With transition-state theory on r²SCAN+rVV10, we obtain for the reaction Si-O + CH3OH → Si-OCH3 + H-O of one molecule with one Si-O bond in organosilicate glass (SiCOH) with one methyl group to each Si (modelled as Si22C22O33H66) (at one 1.63 Å bond picked as typical, with the attacked Si bonded to 3 O and 1 C, and the leaving O to 2 Si at an angle of 148° to the bond) (remark: not checked against measurements; the glass is a bond-switching model; no tunnelling or back reaction) a common logarithm of the preexponential factor A in s⁻¹ (T = 25 °C, zero-point contribution included) of 13.2, a base-10 logarithm of the unimolecular rate constant in s⁻¹ for reaction of the pre-reactive complex at 400 °C of -1.5, a common logarithm of the rate per bond in s⁻¹ at sorption equilibrium with 1 bar of gas at 400 °C of -7.5, a common logarithm of the preexponential factor A in s⁻¹ (T = 400 °C, zero-point contribution included) of 12.3, a base-10 logarithm of the unimolecular rate constant in s⁻¹ for reaction of the pre-reactive complex at 900 °C of 4.1 and a common logarithm of the rate per bond in s⁻¹ at sorption equilibrium with 1 bar of gas at 900 °C of -2.6.
With transition-state theory on r²SCAN+rVV10, we obtain for the reaction Si-CH3 + HBr → Si-Br + CH4 of one molecule with one Si-CH3 bond in amorphous SiC:H with a hydrogen content of 42 at.% (simulation cell Si40C44H60) (at a representative 1.89 Å Si–C bond, with the attacked Si coordinated by 4 C, and the leaving C by 3 H and 1 Si at 111°, 111° and 112° to that bond) (remark: not checked against measurements; the glass is a bond-switching model; no tunnelling or back reaction) a common logarithm of the preexponential factor A in s⁻¹ (T = 900 °C, zero-point contribution included) of 13.3.
With transition-state theory on r²SCAN+rVV10, we obtain for the reaction Ge-S + H2S → Ge-SH + H-S of one molecule with one Ge-S bond in glassy GeS2 (site selected for a low-lying product state, Ge–S distance 2.42 Å, first shell of 2 S for the attacked Ge and 2 Ge for the leaving S, Ge–S–Ge = 89°) (remark: not checked against measurements; a learned potential made the glass; leaves out any barrier to the bond's final parting; no tunnelling or back reaction) a common logarithm of the preexponential factor A in s⁻¹ (T = 25 °C, zero-point contribution included) of 14.9, a base-10 logarithm of the unimolecular rate constant in s⁻¹ for reaction of the pre-reactive complex at 400 °C of 10.7, a common logarithm of the rate per bond in s⁻¹ at sorption equilibrium with 1 bar of gas at 400 °C of -1.4, a common logarithm of the preexponential factor A in s⁻¹ (T = 400 °C, zero-point contribution included) of 14.0, a base-10 logarithm of the unimolecular rate constant in s⁻¹ for reaction of the pre-reactive complex at 900 °C of 11.9 and a common logarithm of the rate per bond in s⁻¹ at sorption equilibrium with 1 bar of gas at 900 °C of 1.5.
With transition-state theory on r²SCAN+rVV10, we obtain for the reaction Ge-Se + HCl → Ge-Cl + H-Se of one molecule with one Ge-Se bond in glassy GeSe2 (site selected as typical, Ge–Se distance 2.38 Å, first shell of 4 Se for the attacked Ge and 2 Ge for the leaving Se, Ge–Se–Ge = 80°) (remark: not checked against measurements; a learned potential made the glass; the highest of 2 saddles; no tunnelling or back reaction) a common logarithm of the preexponential factor A in s⁻¹ (T = 900 °C, zero-point contribution included) of 11.9.
Calculations on the reaction C-C + HBr → C-Br + H-C of one molecule with one C-C bond in hydrogenated amorphous carbon (a-C:H) with 36% H (modelled as C96H54) (at one 1.58 Å bond picked for a low transition state, with the attacked C bonded to 1 H and 2 C, and the leaving C to 4 C at angles of 91°, 113° and 133° to the bond) with transition-state theory on r²SCAN+rVV10 (remark: not checked against measurements; the glass is a bond-switching model; the highest of 2 saddles; no tunnelling or back reaction) yield a common logarithm of the preexponential factor A in s⁻¹ (T = 25 °C, zero-point contribution included) of 13.4, a base-10 logarithm of the unimolecular rate constant in s⁻¹ for reaction of the pre-reactive complex at 400 °C of 7.1, a common logarithm of the rate per bond in s⁻¹ at sorption equilibrium with 1 bar of gas at 400 °C of 4.0, a common logarithm of the preexponential factor A in s⁻¹ (T = 400 °C, zero-point contribution included) of 12.7, a base-10 logarithm of the unimolecular rate constant in s⁻¹ for reaction of the pre-reactive complex at 900 °C of 9.3 and a common logarithm of the rate per bond in s⁻¹ at sorption equilibrium with 1 bar of gas at 900 °C of 4.9.
With transition-state theory on r²SCAN+rVV10, we obtain for the reaction Si-C + HBr → Si-Br + H-C of one molecule with one Si-C bond in amorphous SiOCN with 11% H (modelled as Si40O40N18C10H14) (at one 2.03 Å bond picked for a low transition state, with the attacked Si bonded to 1 O, 1 N and 2 C, and the leaving C to 4 Si at angles of 99°, 115° and 116° to the bond) (remark: not checked against measurements; the glass is a bond-switching model; the highest of 2 saddles; no tunnelling or back reaction) a common logarithm of the preexponential factor A in s⁻¹ (T = 900 °C, zero-point contribution included) of 12.6.
With transition-state theory on r²SCAN+rVV10, we obtain for the reaction Si-O + CH3OH → Si-OCH3 + H-O of one molecule with one Si-O bond in H-free amorphous silicon oxycarbide with 9 at.% C (Si42C10O64 model) (site selected as typical, Si–O distance 1.63 Å, first shell of 4 O for the attacked Si and 2 Si for the leaving O, Si–O–Si = 134°) (remark: not checked against measurements; the glass is a bond-switching model; no tunnelling or back reaction) a common logarithm of the preexponential factor A in s⁻¹ (T = 25 °C, zero-point contribution included) of 12.9, a base-10 logarithm of the unimolecular rate constant in s⁻¹ for reaction of the pre-reactive complex at 400 °C of -3.0, a common logarithm of the rate per bond in s⁻¹ at sorption equilibrium with 1 bar of gas at 400 °C of -6.5, a common logarithm of the preexponential factor A in s⁻¹ (T = 400 °C, zero-point contribution included) of 12.1, a base-10 logarithm of the unimolecular rate constant in s⁻¹ for reaction of the pre-reactive complex at 900 °C of 3.2 and a common logarithm of the rate per bond in s⁻¹ at sorption equilibrium with 1 bar of gas at 900 °C of -2.0.
With transition-state theory on r²SCAN+rVV10, we obtain for the reaction Si-O + CH3OH → Si-OCH3 + H-O of one molecule with one Si-O bond in borophosphosilicate glass with three B and two P to 14 Si (modelled as Si28B6P4O75) (at one 1.63 Å bond picked for a low transition state, with the attacked Si bonded to 4 O, and the leaving O to 1 P and 1 Si at an angle of 151° to the bond) (remark: not checked against measurements; the glass is a bond-switching model; rough, as the saddle's unstable mode wasn't resolved; no tunnelling or back reaction) a common logarithm of the preexponential factor A in s⁻¹ (T = 25 °C, zero-point contribution included) of 12.6, a base-10 logarithm of the unimolecular rate constant in s⁻¹ for reaction of the pre-reactive complex at 400 °C of 6.0, a common logarithm of the rate per bond in s⁻¹ at sorption equilibrium with 1 bar of gas at 400 °C of 1.7, a common logarithm of the preexponential factor A in s⁻¹ (T = 400 °C, zero-point contribution included) of 12.3, a base-10 logarithm of the unimolecular rate constant in s⁻¹ for reaction of the pre-reactive complex at 900 °C of 8.6 and a common logarithm of the rate per bond in s⁻¹ at sorption equilibrium with 1 bar of gas at 900 °C of 2.7.
With transition-state theory on r²SCAN+rVV10, we obtain for the reaction Si-O + H2S → Si-SH + H-O of one molecule with one Si-O bond in glassy Si2N2O (one site picked for a low-lying TS, d(Si–O) = 1.63 Å, ∠Si–O–Si = 122°, attacked Si bound to 3 O + 1 N, leaving O to 2 Si) (remark: not checked against measurements; a learned potential made the glass; the attacked bond doesn't fully break; no tunnelling or back reaction) a common logarithm of the preexponential factor A in s⁻¹ (T = 25 °C, zero-point contribution included) of 14.0, a base-10 logarithm of the unimolecular rate constant in s⁻¹ for reaction of the pre-reactive complex at 400 °C of 4.6, a common logarithm of the rate per bond in s⁻¹ at sorption equilibrium with 1 bar of gas at 400 °C of -4.2, a common logarithm of the preexponential factor A in s⁻¹ (T = 400 °C, zero-point contribution included) of 13.2, a base-10 logarithm of the unimolecular rate constant in s⁻¹ for reaction of the pre-reactive complex at 900 °C of 8.0 and a common logarithm of the rate per bond in s⁻¹ at sorption equilibrium with 1 bar of gas at 900 °C of -0.2.
With transition-state theory on r²SCAN+rVV10, we obtain for the reaction Si-C + CH3OH → Si-OCH3 + H-C of one molecule with one Si-C bond in CH2-bridged OSG (SiCOH) with CH2 at 25% of the bridging sites (modeled as Si32C16O48H32) (scission of one 1.86 Å bond chosen for its low-lying transition state, with 3 O and 1 C around the attacked silicon and 2 H and 2 Si around the leaving carbon, whose other bonds lie 108°, 111° and 114° from it) (remark: not checked against measurements; the glass is a bond-switching model; no tunnelling or back reaction) a common logarithm of the preexponential factor A in s⁻¹ (T = 900 °C, zero-point contribution included) of 13.1.
With transition-state theory on r²SCAN+rVV10, we obtain for the reaction Si-H + CH3OH → Si-OCH3 + H2 of one molecule with one Si-H bond in silicon (amorphous, hydrogenated, 10 at.% H, cell formula H12Si108) (single Si–H bond (1.5 Å) chosen for a low TS energy, attacked Si with neighbours H at 1.50, Si at 2.32, Si at 2.36, Si at 2.37 Å, leaving H with 1 Si neighbours) (remark: not checked against measurements; a learned potential made the glass; other bonds change too; includes the molecule's move from another atom, where it may react more easily; no tunnelling or back reaction) a common logarithm of the preexponential factor A in s⁻¹ (T = 25 °C, zero-point contribution included) of 15.3, a base-10 logarithm of the unimolecular rate constant in s⁻¹ for reaction of the pre-reactive complex at 400 °C of 2.4, a common logarithm of the preexponential factor A in s⁻¹ (T = 400 °C, zero-point contribution included) of 14.0, a base-10 logarithm of the unimolecular rate constant in s⁻¹ for reaction of the pre-reactive complex at 900 °C of 7.0 and a common logarithm of the preexponential factor A in s⁻¹ (T = 900 °C, zero-point contribution included) of 13.7.
With transition-state theory on r²SCAN+rVV10, we obtain for the reaction Se-Se + HF → Se-F + H-Se of one molecule with one Se-Se bond in glassy As2Se3 (scissile homonuclear Se–Se bond of 2.35 Å, picked for low TS energy, attacked Se bound to 1 Se and 1 As, leaving Se bound to 1 Se and 1 As at an angle of 92° to the bond) (remark: not checked against measurements; a learned potential made the glass; other bonds change too; the highest of 2 saddles; the attacked bond doesn't fully break; a higher saddle may lie on the way; no tunnelling or back reaction) a common logarithm of the preexponential factor A in s⁻¹ (T = 900 °C, zero-point contribution included) of 12.7.
With transition-state theory on r²SCAN+rVV10, we obtain for the reaction Si-O + H2 → Si-H + H-O of one molecule with one Si-O bond in glassy Hf2Si2O5N2 (single typical site: bond length 1.63 Å, Si under attack with 1 O and 3 N neighbors, departing O with 2 Si neighbors and a bond angle of 132°) (remark: not checked against measurements; a learned potential made the glass; the highest of 2 saddles; rough, as the saddle's unstable mode wasn't resolved; the attacked bond doesn't fully break; a higher saddle may lie on the way; the search may have missed a lower form; no tunnelling or back reaction) a common logarithm of the preexponential factor A in s⁻¹ (T = 25 °C, zero-point contribution included) of 10.2, a common logarithm of the preexponential factor A in s⁻¹ (T = 400 °C, zero-point contribution included) of 11.1 and a common logarithm of the preexponential factor A in s⁻¹ (T = 900 °C, zero-point contribution included) of 11.3.
With transition-state theory on r²SCAN+rVV10, we obtain for the reaction Ge-Se + CH3OH → Ge-OCH3 + H-Se of one molecule with one Ge-Se bond in amorphous GeSe (at one 2.4 Å bond picked as typical, with the attacked Ge bonded to 2 Se and 2 Ge, and the leaving Se to 2 Ge at an angle of 96° to the bond) (remark: not checked against measurements; a learned potential made the glass; no tunnelling or back reaction) a common logarithm of the preexponential factor A in s⁻¹ (T = 900 °C, zero-point contribution included) of 13.2.
With transition-state theory on r²SCAN+rVV10, we obtain for the reaction Si-Si + NH3 → Si-NH2 + H-Si of one molecule with one Si-Si bond in a-SiOₓ (x = 1.75, Si40O70 model) (attack at Si bearing 3 O and 1 Si, leaving Si bearing 3 O and 1 Si at 107°, 110° and 112° to the reacting bond, one 2.37 Å bond chosen for low transition-state energy) (remark: not checked against measurements; the glass is a bond-switching model; no tunnelling or back reaction) a common logarithm of the preexponential factor A in s⁻¹ (T = 900 °C, zero-point contribution included) of 12.8.